Computed values

Formula & Symmetry & Theory & Compression modulus [GPa] \\
\hline
Ti3Pt2Si & P4/mmm & HSEsol & 206 \\